First-principles data

Within PBE+D3, orthorhombic Sb2 Se3 (space group Pnma) (-1.5% [010] uniaxial strain) is found to have a theoretical minimum vertical band gap of 0.776 eV. Experiment gives unstrained Sb2 Se3 (Pnma) a smallest direct gap of 1.22 eV.
tetragonal In2 Ir3 Li1 Mg2 (space group P-4m2) was studied in MACE-MPA-0 (machine-learned potential), where its G_VRH equals 48.36 GPa, its Hill-averaged Young's modulus equals 128.4 GPa, its C11 equals 222.8 GPa, its C12 equals 45.71 GPa, its C13 equals 104.4 GPa and its C33 equals 164.6 GPa.